Simulation summary

- amorphous SiO2 surface with an OH density of 4.1 nm⁻², reaction O-H* + HfCp2Me2 → O-Hf(C5H5)2Me* + CH4 (HfCp2Me2 = bis(cyclopentadienyl)dimethylhafnium) at a full inhibitor layer of (dimethylamino)trimethylsilane (bound by SiMe3(NMe2) + H* → SiC3H9* + C2H7N; 2.8 per nm²), at a gas pressure of 10 Pa, in a 1.45 nm² simulation cell: transition-state theory on rev-vdW-DF2//r2SCAN+rVV10 (remark: not checked against measurements; an upper limit; from a constrained structure, not a true saddle; one patch of a glass that a learned potential made; the final products' energy is unknown; the slab has a lower form; the true top may be higher; with estimated vibrations) log10 of the net rate per site in s⁻¹, ignoring competing reactions (150 °C) -28.9, log10 of the net rate per site in s⁻¹, ignoring competing reactions (250 °C) -23.8, log10 of the net rate per site in s⁻¹, ignoring competing reactions (350 °C) -20.2